Computed values

amorphous SiO2 with 4.1 OH per nm², reaction O-H* + Si(OH)(OtBu)3 → O-Si(OtBu)3* + H2O (Si(OH)(OtBu)3 = tris(tert-butoxy)(hydroxy)silane), 1.45 nm² cell; rev-vdW-DF2//r2SCAN+rVV10 (remark: not checked against measurements; one patch of a glass that a learned potential made; the slab has a lower form); reaction energy with the products still adsorbed, referenced to the separated reactants -1.05 eV; net reaction energy with reactants and products at infinite separation -0.96 eV; energy of desorption of the volatile product 0.09 eV
gas-phase dissociative electron attachment e⁻ + CpH → Cp⁻ + H, parent molecule: cyclopentadiene; B2GP-PLYP-D3(BJ)//ωB97X-D3(BJ) (remark: not checked against measurements); thermodynamic threshold energy at 0 K 1.57 eV
first transition state in the aqueous cleavage of the Si-N bond of Si(OH)3-NHBH2 (a cluster model of SiBN) by acid hydrolysis with H3O⁺, 3 further explicit waters, etchant at 1 mol/L, associative path; at this point: Si-O forms; ωB97M-V/SMD//B3LYP-D4; WBI of the Si–N bond to the leaving group 0.50; IAO partial charge of the central Si 1.93 e; IAO partial charge of the leaving nitrogen atom -0.86 e; Wiberg bond index of the forming Si–O bond 0.06
H-terminated Si(111) (apart from the reaction site), band of the Si-Si stretch of SiH3 bonded to Si (mixed with the motion of the slab's own bonds; one mode per cell) at the reacting site after the step SiH4(g) → SiH3* + H* (at two neighbouring top atoms (bare Si and bare Si)), supercell cross-section 1.2 nm²; rev-vdW-DF2 (remark: the product may have lower forms); bond length averaged over the stretching bonds 2.351 angstrom
pristine tungsten (110) substrate, C atom (in C6H13S; bonded to 3 H and C) of reacted HexSH (split into C6H13S (on W) and H (on W)), adsorbed at a surface density of 0.88 × 10¹⁴ per cm²; r2SCAN+rVV10 (remark: other products may be lower); carbon–hydrogen bond length 1.09 angstrom; r(C-C) 1.52 angstrom; height relative to the topmost heavy atom of the surface before adsorption 3.8 angstrom
shorted BaTiO₃ FeCAP (P4mm phase, (001) orientation) with RuO₂-terminated SrRuO₃(001) on both sides, film: 17 cation layers, termination: BaO, biaxial strain: -3%, electrodes: SrRuO₃ (cubic perovskite) strained to the film, model: abrupt single-domain, layer order: interface to interface in the direction of P; r2SCAN+rVV10 (remark: not checked against measurements); cation ⟨q_Bader⟩ in cation layer 13 1.56 e; cation ⟨q_Bader⟩ in cation layer 14 2.28 e; cation ⟨q_Bader⟩ in cation layer 15 1.56 e; cation ⟨q_Bader⟩ in cation layer 16 2.27 e; cation ⟨q_Bader⟩ in cation layer 17 1.55 e
IrAl(110) (Al/Ir termination) with a cyclopentadienyl adlayer, cell cross-section 1.79 nm^2; RPBE//rev-vdW-DF2 (remark: not checked against measurements; a forced packing, past saturation); mean formation energy per adsorbate at 4.5 per nm², against CH₄(g) and H₂(g) 7.34 eV
tetragonal (P42/nmc) HfO2 with Gd on 12.5% of the cation sites and Nb on 12.5% of the cation sites, stress-free, one quasi-random Hf24Gd4Nb4O64 cell; r2SCAN+rVV10; effective coordination number around O 3.1; mean interatomic distance from O to its bonded neighbors 2.123 angstrom
clean GaN(101̄0), O atom (in Cl2MoO2; bonded to Mo, and to Ga of the surface) of reacted MoO2Cl2 (split into ClMoO2 (on Ga and N) and Cl (on Ga)), adsorbed at a surface density of 1.01 × 10¹⁴ per cm²; HSE06 ΔSCF on r2SCAN+rVV10 geometries (remark: not checked against measurements; other products may be lower; less sure, as electrons probably drifted into a level that the hole pulls down); O 1s binding energy shift relative to O bonded to Mo in gas-phase MoO₂Cl₂ -2.24 eV
W in place of one Ni atom 0.7 Å below the Ni-terminated δ-Ni2Si(100) surface, axes b < a < c; rev-vdW-DF2 (remark: this method missed its lab check on pure metals; the clean slab may be magnetic); E_sub (W from W(s), Ni to FM Ni(s)) 2.28 eV
α-Si3N4 [P31c], interstitial Ti; DD-RSH-CAM (remark: a lower state may be missing; this method missed its lab check on levels); zero-phonon line energy E_ZPL for capture of a hole by the defect with charge +1 4.61 eV; Franck–Condon shift for hole capture at charge +1 0.64 eV; mean phonon energy E_ph for capture of a hole by the +1 charge state 89 meV; lower limit on the Huang–Rhys factor for hole capture by a center of charge +1 7.2; ΔE_b (classical, nonradiative hole capture, q = +1) 6.17 eV; luminescence band maximum for radiative capture of a hole by the defect with charge +1 3.97 eV
a-HfO₂/1L-WS₂ heterostructure, Hf atom (bonded to 5 O at 1.93 to 2.43 Å and 1 S at 2.94 Å; 1.4 Å into the amorphous HfO2 from the interface) in a stack; HSE06 ΔSCF on HSE06+D3(BJ) geometries (remark: atoms' shifts narrowly missed their lab check; one small model of the interface; the frozen core made Hf's shifts 21% too large in test molecules); Hf 4f BE shift (reference: mean peak position inside the amorphous HfO₂ film) -0.14 eV